Simulation summary

* antimony-tellurium-sulfur glass (5 at.% Sb, 22 at.% Te and 73 at.% S): r2SCAN+rVV10 (remark: a learned potential made the glass; this method failed its lab check; its conductivities tend to be low) κAF at room temperature 0.146 W/m·K, Dth at room temperature 0.111 mm²/s
* indium-arsenic-selenium glass (9 at.% In, 40 at.% As and 51 at.% Se): r2SCAN+rVV10 (remark: a learned potential made the glass; this method failed its lab check; its conductivities tend to be low) κAF at room temperature 0.166 W/m·K, Dth at room temperature 0.118 mm²/s
* gallium-arsenic-selenium glass (17 at.% Ga, 50 at.% As and 33 at.% Se): r2SCAN+rVV10 (remark: a learned potential made the glass; this method failed its lab check; its conductivities tend to be low) κAF at room temperature 0.185 W/m·K, Dth at room temperature 0.124 mm²/s
* In₃₃.₇Mg₇.₉O₅₈.₄ glass: r2SCAN+rVV10 (remark: a learned potential made the glass; this method failed its lab check; its conductivities tend to be low) κAF at room temperature 0.803 W/m·K, Dth at room temperature 0.318 mm²/s